Computed values

1. unsupported (111) thin film of brookite-phase TiO₂ with 4 cation layers, Miller indices referred to a 9.2 × 5.4 × 5.1 Å cell, clean surface: r2SCAN on r2SCAN+rVV10 geometries (remark: not checked against measurements; these methods wrongly put other TiO2 phases below rutile) energy relative to the bulk rutile (P42/mnm) phase 259.0 meV per cation, energy of the crystal that it was cut from relative to the bulk rutile (P42/mnm) phase -28.7 meV per cation